DFT results

According to LAK on r2SCAN geometries, an In atom (bonded to 6 O; 2.63 Å from the defect) at interstitial H (charge +1; as a hydroxyl; nearest metals In at 2.5 Å, Ga at 2.6 Å, In at 2.6 Å, Ga at 2.8 Å and In at 2.8 Å) in amorphous In-Ga-O with In:Ga = 2:1 (remark: such values missed their lab check, which had only other elements; a learned potential made the glass; the sign means little, as η is near 1) has a ¹¹⁵In NMR quadrupolar coupling parameter C_Q of 68 MHz.

At the r2SCAN on HSE06 geometries level, the v_P–C_P center in indium phosphide (charge +1, spin 1/2, about Cs symmetry, nucleus: In with 3 P at 2.53 to 2.54 Å, with the most spin) (remark: this charge is never the stable one) shows a spin density integrated over the atom's Voronoi cell of 0.276 electrons.

According to DD-r2SCAN, the point defect v_As in aluminum arsenide (spin state with total moment 1 μB for defect charge +2 and 0 μB for defect charge +1) (remark: one charge is never the lowest (negative U)) has a generalized coordinate change ΔQ, charge states +2/+1 of 4.19 amu^½ Å and a maximum ionic displacement between the +2 and +1 charge states of 0.35 Å.

According to r2SCAN+rVV10 on rev-vdW-DF2 geometries, an ordered monolayer of the carboxylic acid C7H6O2 (R-COOH → RCOO* + H*, R = phenyl, H* on a surface anion) on uncovered β-Ga2O3 (010) surface (1.46 molecules/nm², 1 per cell) (remark: this kind of calculation missed its lab check; such changes were mostly too negative) has a coating-induced vacuum level shift without band bending of -1.49 eV.

At the ωB97M-V/SMD//B3LYP-D4 level, the breaking of the Mo-O bond in a cluster model of MoO3, MoO2(OH)-OMoO2OH, on reaction with H3PO4 in the aqueous phase (3 extra explicit H2O, [etchant] = 1 M, incoming ligand coordinates to the metal first) (remark: this method missed its lab check; includes the metal's uptake of water; the metal may hold too few waters; forms with a further bridge, which can be much lower, were left out) shows an electronic energy of the first saddle point (Mo–O bond making with H transfer) relative to the separated-reactant asymptote of -52.1 kJ/mol, a ΔE_el of the intermediate vs. separated reactants (scissile bond intact, new non-aqua ligand on the metal) of -98.8 kJ/mol, an electronic energy change from the isolated reactants to transition state 2 (Mo-O bond dissociation) of -51.8 kJ/mol and an electronic energy of the product complex relative to the isolated reactants of -76.6 kJ/mol.

According to r2SCAN+rVV10, one P guest atom on free-standing monolayer 1H-MoS2 in which one S of the top face is swapped for O (remark: barely checked against measurements; a lower state that displaces an atom of the sheet isn't counted) has an energy required to remove the atom from its most stable site to the free-atom state of 0.89 eV and an energy of the deepest site relative to adsorption on the pristine sheet of -0.10 eV.

According to r2SCAN+rVV10, the Mo monomer on Al(111) with a quarter of the first-layer atoms replaced by Ge (remark: functionals disagree on its spin; the added element's arrangement is assumed) has a nearest-neighbor Al distance at the saddle point of the minimum-barrier hop of 2.44 Å, a height h at the TS of the most favorable hop, above the top atom of the clean surface of 1.56 Å and a size of the adatom's Hirshfeld spin moment at the activated state of the easiest hop of 2.34 μB.

According to r2SCAN+rVV10//rev-vdW-DF2, the reaction Hf(NH3)Cp2Cl* → Hf(NH3)Cp2* + Cl* on Hf/N-terminated HfN(100) (remark: the same calculation in rev-vdW-DF2 missed its lab check) has a forward barrier E_a,fwd, referenced to the adsorbed reactant of 0.41 eV.